DFT results

| formula | symmetry | system | method | remark | result |
|---|---|---|---|---|---|
| gas-phase reaction MoCl5(NH2Me) → MoCl5 + MeNH2 | - | - | a collision-limit estimate on r2SCAN-D4//PBE0-D3(BJ) | not checked against measurements | log10 k_∞ (s⁻¹), upper bound, 200 °C 5.8; log10 k_∞ (s⁻¹), upper bound, 300 °C 8.0; log10 k_∞ (s⁻¹), upper bound, 400 °C 9.5 |
| gadolinium-doped wurtzite Al0.75Sc0.25N (16.7% of cation sites) | - | 0 GPa, one Al28Sc12Gd8N48 quasirandom supercell, spatially uniform +P to −P switching through P6_3/mmc | HSE06 on r2SCAN+rVV10 geometries | not checked against measurements | ΔE_sw (switching barrier) 139.2 meV per formula unit |
| corundum (alumina) | - | (Si_{Al}–Vac_{Al}) defect complex, charge -1, spin 1/2, about C1 symmetry, nucleus: Al with 6 O at 1.91 to 1.93 Å, part of the defect, 3.75 Å from the atom with the most spin | DFT-HSE06 | the isotropic part lacks core polarization | ²⁷Al isotropic hyperfine coupling constant -0.36 MHz; ²⁷Al anisotropic hyperfine constant b (A∥ = a + 2b) 0.35 MHz |
| LiAg2Al | Fm-3m, no. 225 | monocrystalline with (001) top facet, current flow in the plane of that facet and normal to [110], zero surface specularity | r2SCAN + a Boltzmann size-effect model | not checked against measurements; its bulk resistivity comes from a calculation that missed its lab check | thin-film resistivity at 295 K and 5 nm thickness 12.9 micro-ohm cm; thin-film resistivity at 295 K and 10 nm thickness 9.13 micro-ohm cm; thin-film resistivity at 295 K and 20 nm thickness 6.98 micro-ohm cm |
| 4H-SiC | P63mc | Ta on C's site, 4H polytype, quasi-cubic (k) C site, charge +1, Ta relaxed off the site, no free-carrier scattering, 1e20 defects/cm³, averaged over directions | HSE06 (partly with r2SCAN force constants) + T-matrix and Boltzmann transport | the same calculation in r2SCAN missed its lab check on dopants that give free carriers; the defect's scattering is probably a little low; from a small supercell, whose images affect the defect strongly | 200 K lattice thermal conductivity 144 W/(m·K); 400 K lattice thermal conductivity 85.5 W/(m·K); 600 K lattice thermal conductivity 65.8 W/(m·K) |
| the reaction SiF2(CH3)2* → SiF(CH3)2* + F* on W(110) | - | - | r2SCAN+rVV10//rev-vdW-DF2 | the same calculation in rev-vdW-DF2 missed its lab check; DFT didn't follow the whole path | activation energy (E_a) relative to the adsorbed reactant state 0.28 eV; energy of the activated complex relative to the reactant in the gas phase -0.31 eV |
| dissociation of adsorbed CH3C(CH)N into adsorbed CH3CCH and N on the Co/Si-terminated CoSi(100) surface | - | - | harmonic transition-state theory on rev-vdW-DF2 | this method missed its lab check on barriers | log10 k_f(200 °C) in s⁻¹ -1.9; log10 k_f(300 °C) in s⁻¹ 0.8; log10 k_f(400 °C) in s⁻¹ 2.7; log10 k_b (s⁻¹ per site, unit coverages) at 300 °C 6.6 |
| amorphous InGaZnO4 generated with a cooling rate of 3 K/ps | - | In atom (bonded to 6 O at 2.08 to 2.33 Å), quenched sample no. 3, free of defects | r2SCAN with semicore states | such values missed their lab check, which had only other elements; a learned potential made the glass | ¹¹⁵In C_Q 176 MHz |